Computed values

a-SiO₂ with an OH site density of 4.1 sites/nm², (cyclopentadienyl)trimethoxohafnium adsorbed on a full inhibitor layer of acetic acid (bound by AcOH + OH* → C2H3O2* + H2O; 3.4 per nm²), less one molecule per cell,, 1.45 nm² cell, gas at 10 Pa | transition-state theory on rev-vdW-DF2//r2SCAN+rVV10 (remark: not checked against measurements; one patch of a glass that a learned potential made; the slab has a lower form; with estimated vibrations) | log10 of the equilibrium fractional coverage by the intact molecule, ignoring reactions (250 °C): -9.6